Calculated properties

Crystal & Case & Method & Remark & Result \\
\hline
reaction of adsorbed Ta(NH)I with adsorbed H to form adsorbed Ta(NH) and HI on the N-terminated (10$\bar{1}$1) surface of ε-TaN & - & r2SCAN+rVV10//rev-vdW-DF2 & this method puts whole depositions too far uphill & reaction energy for separately adsorbed reactants and products 2.83 eV \\
*CH$_{2}$CC + *O → *CHCC + *OH on Rh(211) & - & r2SCAN+rVV10//rev-vdW-DF2 & not checked against measurements; the slab's lower magnetic state isn't used & reaction energy for separately adsorbed reactants and products 0.11 eV \\
reaction cyclo[CH(SiI2)CHCHCHCH]* → cyclo[CH(SiI)CHCHCHCH]* + I* on Si-terminated hexagonal MoSi2(10-11) & - & rev-vdW-DF2 & not checked against measurements; the surface itself rearranges & reaction energy for separately adsorbed reactants and products -1.09 eV \\
ordinary-density a-SiO$_{2}$ constructed with a bond-switching algorithm & reaction Si-O + NH3 → Si-NH2 + H-O of one molecule with one Si-O bond, one bond chosen as representative, 1.61 Å long, coordination 4 O at the attacked Si and 2 Si at the leaving O, angle at that O 132° & r2SCAN on r2SCAN+rVV10 geometries & the same calculation in r2SCAN+rVV10 missed its lab check on reaction energies; the glass is a bond-switching model; the attacked bond doesn't fully break & energy of reaction from the separated gas molecule and glass, negative when energetically favored 1.59 eV \\
NH$_{3}$_ads → NH$_{2}$_ads + H_ads on aluminum-terminated Al$_{3}$Ti(110) & - & r2SCAN+rVV10//rev-vdW-DF2 & not checked against measurements & reaction energy for separately adsorbed reactants and products -0.41 eV \\
the reaction Mo(CH3)Cl2* → Mo(CH3)Cl* + Cl* on Mo(110) & - & RPBE//rev-vdW-DF2 & this method puts whole depositions too far uphill & reaction energy for separately adsorbed reactants and products -1.09 eV \\
hydrogenated amorphous SiCN with 21 atomic percent hydrogen (simulated as Si$_{46}$N$_{32}$C$_{26}$H$_{28}$) & reaction Si-N + NH3 → Si-NH2 + H-N of one molecule with one Si-N bond, local environment of one typical 1.73 Å bond: 1 H, 2 N and 1 C around the attacked Si, 3 Si around the departing N, with angles of 123° and 126° to the bond at the latter & rev-vdW-DF2 on r2SCAN+rVV10 geometries & the same calculation in r2SCAN+rVV10 missed its lab check on reaction energies; the glass is a bond-switching model; other bonds change too; this glass's gap and easiest reactions may be those of defects; the attacked bond doesn't fully break & energy of reaction from the separated gas molecule and glass, negative when energetically favored 1.74 eV \\
O-covered Ru(0001) (4.0 O atoms per nm² on the terrace) & etch step *RuO + *O → RuO2(g) (the Ru is an adatom, and takes O from the terrace), 1.01 nm² surface cell & r2SCAN+rVV10 & not checked against measurements; a structure isn't fully relaxed & reaction energy to the adsorbed product in its lowest form found -0.60 eV \\
AlN(0001) with every outermost Al atom capped, 75% by NH$_{2}$ and 25% by NH$_{3}$ & reaction RuCpEt(CO)2 → Ru(C5H5)Et(CO)* + CO (RuCpEt(CO)2 = dicarbonyl(cyclopentadienyl)(ethyl)ruthenium), 1.00 nm² supercell & optB88-vdW//r2SCAN+rVV10 & not checked against measurements; the polar slab has an unscreened field & ΔE$_{r}$ for forming the adsorbed products from the non-interacting reactants 0.86 eV; ΔE, separated reactants → separated products 1.11 eV; product desorption energy 0.25 eV \\
(0001)-oriented beta-Si$_{3}$N$_{4}$ with surface concentrations of 6.0 NH$_{2}$/nm2 and 6.0 NH/nm2 & reaction N-SiH2I* + NH2 → N-SiH2(NH2)* + I (ligand's substitution by a radical; following N-H* + SiH2I2 → N-SiH2I* + HI; the grafted Si is bonded to one NH of the surface), 1.50 nm² supercell & HSE06-D3(BJ)//r2SCAN+rVV10 with a CCSD(T) cluster correction & not checked against measurements; its electronic state is in doubt & energy of reaction with all products still adsorbed, relative to the isolated reactants -1.28 eV; desorption energy E$_{des}$ of the gaseous product 0.27 eV \\
bare NiSi(010) surface, indexed in Pnma with b as the shortest axis & reaction HfCl4 → HfCl3* + Cl* at a full inhibitor layer of butanethiol (bound by BuSH → C4H9S* + H*; 4.4 per nm²), 1.13 nm² supercell & optB88-vdW//r2SCAN+rVV10 & not checked against measurements; other bonds change too; the slab has a lower form & ΔE$_{r}$ for forming the adsorbed products from the non-interacting reactants 0.23 eV \\
reaction Zr(CH3)(Cp)* → Zr(CH3)* + (Cp)* on Si-terminated ZrSi2(021) (axes c < a < b) & - & RPBE//rev-vdW-DF2 & this method puts whole depositions too far uphill & reaction energy for separately adsorbed reactants and products 1.16 eV \\
reaction Ir(MeCp)* → Ir* + (MeCp)* on Ir(111) & - & rev-vdW-DF2 & this method puts whole depositions too far uphill & reaction energy for separately adsorbed reactants and products 0.68 eV \\
hydrogenated amorphous SiCN with 39 atomic percent hydrogen (simulated as Si$_{36}$N$_{22}$C$_{28}$H$_{54}$) & reaction Si-C + HF → Si-F + H-C of one molecule with one Si-C bond, for cleavage of one typical Si–C bond of length 1.91 Å, Si center bound to 1 N and 3 C, departing C bound to 4 Si, angles at C of 99°, 102° and 108° to the bond & r2SCAN on r2SCAN+rVV10 geometries & the same calculation in r2SCAN+rVV10 missed its lab check on reaction energies; the glass is a bond-switching model & energy of reaction from the separated gas molecule and glass, negative when energetically favored -0.44 eV \\
otherwise clean Si$_{0.5}$Ge$_{0.5}$(001)(2×1) & reaction H* + H* → H2(g) (recombinative desorption) at neighbouring atoms of two dimers in one row (Si-H and Si-H), 2.46 nm² surface cell & r2SCAN+rVV10 & not checked against measurements; one random arrangement of the alloy & reaction energy ΔE$_{r}$ to the isolated products 1.85 eV; reaction energy to the adsorbed products, before desorption 1.78 eV; E$_{des}$ of the gaseous product 0.06 eV \\
hydroxylated α-Al$_{2}$O$_{3}$(0001) with 15.3 bridging OH/nm² & reaction O-SiMe3* + Al2Me6 → O-Al2Me5* + SiMe4 (inhibitor's displacement; following O-H* + SiMe3(NMe2) → O-SiMe3* + HNMe2; the grafted Si is bonded to one O of the surface), 1.37 nm² surface cell & ωB97M-V//r2SCAN+rVV10 & not checked against measurements; other bonds change too & energy of reaction between isolated reactants and isolated products -0.70 eV; E(adsorbed products) − E(separated reactants), before desorption -1.31 eV; E$_{des}$ of the gaseous product 0.61 eV \\